Calculated properties

[r²SCAN] Au5 P1 Sr6 (space group #71): wavelength (dip in reflectance) = 430 nm, reflectance (dip in reflectance) = 28 %
[r²SCAN] La2RhCuGe2 (space group P-6m2): interband ε2 (3 eV) = 11, interband ε2 (5 eV) = 8.2
[r²SCAN] Ir4 Sc5 Zr1 (space group #123): bulk modulus = 130 GPa
[r²SCAN] Hf1 Pt9 Zn2 (space group #123): permittivity at 633 nm (ε1) = 12, permittivity at 633 nm (ε2) = 27
[r²SCAN] Ge1 Ir2 Mg2 (space group #15): states at the Fermi level = 0.15 per eV per atom
[r²SCAN] Al3 Au2 Sr1 (space group #12): resistivity times mean free path along worst axis = 28.1 ×10⁻¹⁶ Ω m²
[r²SCAN] HfCoZn2 (space group Pmmn): resistivity times mean free path along worst axis = 39.7 ×10⁻¹⁶ Ω m²
[r2SCAN+rVV10] Bi1 La3 Se2 (space group #164): volume = 31 Å³ per atom
[GW (G₀W₀@HSE06)] In2 Sn1 Te1 (space group #122): calculated band gap = 0.3 eV
[r2SCAN+rVV10] NaLiCaBr4 (space group Imma): distance to the next valence band = 0.00 eV
[r2SCAN+rVV10] Te2 W1 (space group #12): states at Fermi level with spin-orbit coupling = 0.13 per eV per atom
[r2SCAN + spin-orbit coupling] Cr1 F6 Zn1 (space group #148): orbital moments (spins along c, Cr) = -0.023 μB, orbital moments (spins along a, Cr) = -0.047 μB
[r²SCAN] In5 Pd3 Y2 (space group #36): plasma frequency = 3.41 eV, rms Fermi velocity = 4.68 ×10⁵ m/s, resistivity times mean free path = 21.3 ×10⁻¹⁶ Ω m², lowest plasma frequency = 1.91 eV, highest plasma frequency = 4.84 eV, resistivity times mean free path along best axis = 11.3 ×10⁻¹⁶ Ω m²
[r2SCAN+U] Cl6 Mg1 Pu1 Tl1 (space group #163): energy above hull = 36 meV/atom, density = 4.04 g/cm³
[r2SCAN+rVV10] SnC5ONH4SCl (space group #2): electron effective mass = 5.00 electron masses
[r²SCAN] B2 Co2 La1 N1 (space group #139): interband ε2 (3 eV) = 14, interband ε2 (5 eV) = 5.5
[r2SCAN+rVV10] Pu1 Rb2 Se4 Th1 (space group #10): electrons per atom (filled shells, Pu 5f) = 5.6, band centre from the Fermi level (filled shells, Pu 5f) = -0.69 eV, electrons per atom (filled shells, Se 4p) = 4.7, band centre from the Fermi level (filled shells, Se 4p) = -3.83 eV
[r²SCAN] Ni2Zn3In (space group P6/mmm): field gradient Vzz (Ni) = 0.99 ×10²¹ V/m², field gradient's asymmetry (Ni) = 0.00, quadrupole coupling size (Ni) = 3.87 MHz, highest NQR line (Ni) = 1.94 MHz, field gradient Vzz (Zn) = 8.70 ×10²¹ V/m², field gradient's asymmetry (Zn) = 0.11
[r²SCAN] Al1 C1 Mn2 (space group #194): mean interband ε2 from 800 to 2500 nm = 29
[r²SCAN] B2 Rh5 Sc2 Sn1 (space group #127): states at Fermi level with spin-orbit coupling = 0.20 per eV per atom
[r2SCAN+U] Cu2 O24 P6 Te1 V3 (space group #1): elastic constant (C44) = 47.0 GPa, elastic constant (C55) = 46.9 GPa, elastic constant (C66) = 60.3 GPa, elastic constant (C14) = 3.1 GPa, elastic constant (C15) = 24.5 GPa, elastic constant (C16) = -1.9 GPa
[r²SCAN] Mg2 Pd9 V1 (space group #123): shear modulus = 54.6 GPa, Young's modulus = 147 GPa, Poisson ratio = 0.34, density = 9.79 g/cm³, hydrostatic bulk modulus = 155 GPa, universal anisotropy index = 1.5
[r2SCAN+rVV10 shifted to the HSE06 gap] AgP15 (space group P-1): refractive index at 589 nm (at 45° from a) = 3.43, refractive index at 589 nm (at 35° from c) = 3.89, refractive index at 589 nm (at 43° from b) = 4.20
[r2SCAN+rVV10] Ga2 S2 Te1 (space group #9): elastic constant (C44) = 20.8 GPa, elastic constant (C55) = 20.9 GPa, elastic constant (C66) = 17.7 GPa, elastic constant (C15) = -2.4 GPa, elastic constant (C25) = -0.5 GPa, elastic constant (C35) = -1.9 GPa
[r2SCAN+rVV10] Cs3 In2 Sb3 (space group #63): band centre from the valence band top (filled shells, Sb 5s) = -8.85 eV, electrons per atom (filled shells, Sb 5p) = 3.9, band centre from the valence band top (filled shells, Sb 5p) = -1.94 eV
[r²SCAN] Cr1 Ni6 Ta1 (space group #25): magnetic moment = 0.0 μB per atom
[r²SCAN] Cu1 Ni3 Sr3 (space group #63): unscreened plasma energy of free electrons = 2.58 eV, least unscreened plasma energy over polarisations = 2.37 eV, lowest plasmon = 7.50 eV, plasmonic quality −ε1/ε2 at 633 nm = 0.07, sunlight absorbed by an opaque piece = 46 %, daylight through a 10 nm film = 32 %
[r²SCAN] Ga2 Sc2 Te1 (space group #166): nearest neighbours (Ga–Ga) = 2.45 Å, nearest neighbours (Sc–Ga) = 2.80 Å, nearest neighbours (Sc–Te) = 2.98 Å
[r²SCAN] Ca2 Pd1 Pt3 (space group #166): elastic constant (C11) = 234 GPa, elastic constant (C12) = 102 GPa, elastic constant (C13) = 87.0 GPa, elastic constant (C33) = 217 GPa, elastic constant (C44) = 50.1 GPa, elastic constant (C14) = 11.3 GPa
[r2SCAN+rVV10] Bi1 Rb1 Te3 Zn1 (space group #11): energy above hull = 16 meV/atom, cohesive energy = 2.74 eV/atom, density = 5.65 g/cm³, formation energy with spin-orbit coupling = -0.602 eV/atom
[r²SCAN] Ag4 Au3 Ga1 (space group #71): interband ε2 (3 eV) = 4.0, interband ε2 (5 eV) = 4.2
[r2SCAN+rVV10] CdHfCl6 (space group P-31c): energy above hull = 0.0 meV/atom, cohesive energy = 3.88 eV/atom, density = 3.95 g/cm³, formation energy with spin-orbit coupling = -1.892 eV/atom